Computed values

sinoite (disilicon dinitride oxide), Mn_{Si} center, charge +1, spin 1, about C1 symmetry, nucleus: Mn with 1 O at 1.68 Å and 3 N at 1.75 to 1.76 Å, part of the defect and with the most spin | HSE06 (remark: transition-metal guests' couplings missed their lab check; the orbital term is left out, and may be large) | lowest-magnitude ⁵⁵Mn principal HFCC Aii -40.1 MHz | ⁵⁵Mn A-tensor principal component (middle by magnitude) -78.6 MHz | ⁵⁵Mn hyperfine matrix eigenvalue with the largest absolute value -141 MHz | core contribution to the isotropic hyperfine coupling A_iso(⁵⁵Mn) -235 MHz